one C atom replacing Si in the vicinity of the SiO2/4H-SiC(1-100) interface, 1.1 Å into the 4H-SiC from interface 1, at a site bonded to 3 C + 1 O
functional: HSE06
remark: one site in one model
spin-only total magnetic moment of the supercell, charge state -1: 1 μB
shortest bond distance from the C atom, to a neighboring C, charge state -1: 1.567 angstrom
Q(C) from IAO analysis, charge state -1: 0.02 e
largest Hirshfeld atomic magnetic moment, on C, in charge state -1: 0.47 μB

an O vacancy with 2 N in place of 2 O beside it near the interface of amorphous Al2O3 on amorphous InGaZnO4, 0.7 Å into the amorphous InGaZnO4 from interface 2
functional: HSE06
remark: one site in one model; the defect moves or rebonds away from this site
spin-only total magnetic moment of the supercell, charge state 0: 0.00 μB

interstitial H near the interface of amorphous SiO2 on amorphous InGaZnO4, 5.3 Å into the amorphous InGaZnO4 from interface 1, bonded to 1 O at charge +1, bonded to 1 Ga at charge -1
functional: HSE06
remark: one site in one model
spin-only total magnetic moment of the supercell, charge state +1: 0.00 μB
shortest bond length of the H atom, to O, charge state +1: 0.967 angstrom
Q(H) from IAO analysis, charge state +1: 0.35 e

oxygen vacancy near the a-HfO2/a-In3GaZn2O8 interface, distance to interface 1 = 4.0 Å, in a-In3GaZn2O8, nearest neighbors 3 × In, 1 × Zn
functional: HSE06
remark: one site in one model; the defect moves or rebonds away from this site
spin-only total magnetic moment of the supercell, charge state 0: 0.00 μB
shortest In-In distance across the vacancy in charge state 0: 2.82 angstrom

O dangling bond (backed by one Hf) with Cl in place of the O near the interface of amorphous HfO2 on monolayer WSe2, 1.3 Å into the a-HfO2 from interface 1
functional: HSE06+D3(BJ)
remark: one site in one model
spin-only total magnetic moment of the supercell, charge state 0: 0.00 μB
shortest bond length of the Cl atom, to Hf, charge state 0: 2.38 angstrom
Q(Cl) from IAO analysis, charge state 0: -0.38 e

free-standing monolayer 1H-MoS2 with two neighbouring S vacancies in the upper face, in a periodic sheet of 79 atoms
functional: r2SCAN+rVV10
net magnetic moment: 0.00 μB
radius of the widest straight channel through the sheet (to the nuclei): 1.65 Å
largest displacement of an atom as the defect relaxes: 0.29 Å

two-Si-backed N dangling-bond trap near the Si3N4-on-Si(001) interface, 0.1 Å into the a-Si3N4 from interface 2
functional: HSE06
remark: one site in one model
spin-only total magnetic moment of the supercell, charge state +1: 0.00 μB
shortest bond distance from the N atom, to a neighboring N, charge state +1: 1.508 angstrom
Q(N) from IAO analysis, charge state +1: -0.72 e

near-interface Si dangling bond backed by three N, Si3N4 on the polar faces of Al0.25Ga0.75N, a-Si3N4/Al0.25Ga0.75N(000-1) N-face, interface 2, 5.1 Å into the a-Si3N4
functional: HSE06
remark: one site in one model
spin-only total magnetic moment of the supercell, charge state +1: 0.00 μB
shortest bond length of the Si atom, to N, charge state +1: 1.634 angstrom
Q(Si) from IAO analysis, charge state +1: 1.49 e

Ga dangling bond (backed by two As and one O) with Mg in place of the Ga near the interface of Al2O3 on Ga-terminated GaAs(001), 0.7 Å into the GaAs from interface 1, its upper cation-terminated (001) face against Al2O3
functional: HSE06
remark: one site in one model; the defect moves or rebonds away from this site
spin-only total magnetic moment of the supercell, charge state +2: 0.00 μB
shortest bond length of the Mg atom, to O, charge state +2: 1.937 angstrom
Q(Mg) from IAO analysis, charge state +2: 1.61 e

Si vacancy near the SiO2/Si(001) interface (model 3), 4.8 Å into the Si from interface 2, Si coordination 4
functional: HSE06
remark: one site in one model
spin-only total magnetic moment of the supercell, charge state +2: 0.00 μB
shortest Si-Si distance across the vacancy in charge state +2: 2.78 angstrom

oxygen vacancy near the a-HfO2/a-In2O3 interface, d = 1.6 Å from interface 2 into a-In2O3, local coordination 4 × In
functional: HSE06
remark: one site in one model
spin-only total magnetic moment of the supercell, charge state 0: 0.00 μB
shortest In-In distance across the vacancy in charge state 0: 3.14 angstrom

Si dangling bond (backed by three N) near the interface of SiO2 on Si3N4, 6.8 Å into the a-Si3N4 from interface 1
functional: HSE06
remark: one site in one model
spin-only total magnetic moment of the supercell, charge state -1: 0.00 μB
shortest bond length of the Si atom, to N, charge state -1: 1.832 angstrom
Q(Si) from IAO analysis, charge state -1: 0.62 e

near-interface V_O in a HfO2/SiO2/Si(110) heterostructure, 1.0 Å into the amorphous SiO2 from interface 2, the first interface of SiO2 with HfO2, at a site bonded to 2 Hf + 1 Si
functional: HSE06
remark: one site in one model
spin-only total magnetic moment of the supercell, charge state 0: 0.00 μB
shortest Si-Hf distance across the vacancy in charge state 0: 2.71 angstrom

In-substitutional Cd in freestanding ML InSe
functional: HSE06
remark: such sites, shapes and spins missed their lab check
N_↑ − N_↓ (q = -1): 0.0 μB
shortest Cd–Se bond length, charge state -1: 2.70 angstrom
atomic charge of Cd by Bader partitioning, total charge -1: 0.53 e

O vacancy with 2 neighboring O replaced by 2 N, near the a-Al2O3/a-InGaZn4O7 interface, 0.2 Å into the a-Al2O3 from interface 1
functional: HSE06
remark: one site in one model
spin-only total magnetic moment of the supercell, charge state +4: 2 μB
largest Hirshfeld atomic magnetic moment, on N, in charge state +4: 1.10 μB

W-substitutional Mg in freestanding ML 2H-WSe2
functional: HSE06
remark: such sites, shapes and spins missed their lab check
N_↑ − N_↓ (q = +1): 1 μB
shortest Mg–Se bond length, charge state +1: 2.62 angstrom
atomic charge of Mg by Bader partitioning, total charge +1: 1.66 e
shortest Mg–Se bond length, charge state 0: 2.60 angstrom
atomic charge of Mg by Bader partitioning, total charge 0: 1.66 e
shortest Mg–Se bond length, charge state -1: 2.62 angstrom